Calculated properties

At the PBEsol level, Pt substituting for Cu in Cu2Zr2Si2AsP (P4mm, no. 99) (1 in 8) shows a lattice constant a of 3.607 Å, a lattice constant c of 9.470 Å, a mean distance from the doped site to its 8 nearest neighbours of 2.556 Å and a change in volume per atom of 0.889 %. According to r2SCAN, Ag substituting for Rh in RhPtGe2 (rhodium platinum germanide) (Pmn2_1, no. 31) (1 in 8) has a density of states within about 0.4 eV of the Fermi level of 0.252 states/eV per atom.